Calculations on a surface Ru atom (bonded to 9 Ru, and to P of the adsorbate; 1.1 Å below the adsorbate-free surface's top heavy atom) beside intact adsorbed PCl3 on Ru(0001)-p(2×2)-O (θ = 1/4, hcp sites) (adsorbed at an areal density of 0.99/nm²) with r2SCAN on r2SCAN+rVV10 geometries (remark: at best metastable, as a reacted form is lower) yield a Bader charge on Ru in the ground state of -0.09 e and an atoms-in-molecules (AIM) charge on Ru with the core vacancy present and its charge counted of -0.39 e.